Simulation summary

r²SCAN+rVV10 gives I41md TaP(101) on I41/amd HfSiO4(100) a shortest interfacial contact distance of 2.10 angstrom and an interface dipole (ID) of 0.29 eV.
r²SCAN+rVV10 predicts that orthorhombic LaRh(010) on a trigonal La2O3(0001) substrate has a shortest interfacial contact distance of 2.50 angstrom and an interface dipole (ID) of 0.27 eV.
r²SCAN+rVV10 gives cubic LaSe(100) on a cubic antiperovskite Ca3PN(100) substrate a shortest interfacial contact distance of 2.25 angstrom and an interface dipole (ID) of 0.74 eV.
r²SCAN+rVV10 gives rhombohedral ZnGeO3(0001) on a chalcopyrite-type CuPN2(100) substrate a shortest interfacial contact distance of 1.56 angstrom and an interface dipole (ID) of -0.94 eV.